Computed values

compound, space group, system, functional, E_ads(N) from an ML potential on its own relaxed geometry without DFT relaxation [eV], E_ads(O) from an ML potential on its own relaxed geometry without DFT relaxation [eV], "adsorption energy of N relative to that of O from a machine-learned potential, on a structure relaxed with that potential rather than DFT [eV]"
CoNi2Rh2IrPt4, No. 99, "(105) face, slab: large", "learned potential, on a structure that it relaxed and DFT didn't", -0.09, 0.60, -0.70
Mn15ReN16, Im-3m, "(001) surface, slab: large", "learned potential, on a structure that it relaxed and DFT didn't", -0.44, -0.35, -0.09
CoNi2OsRh2Pt3, I4mm, "(109) surface, slab: large", "learned potential, on a structure that it relaxed and DFT didn't", -0.69, 0.03, -0.71